When NbTaSi3C5 (#156) (-2% uniaxial strain along [1-100]) is calculated with GGA-PBEsol, the DOS near EF (about ±0.2 eV) is 0.366 states/eV per atom, the strain energy is 5.314 meV atom⁻¹ and the longitudinal stress in uniaxial tension (+) or compression (−) is -7.008 GPa.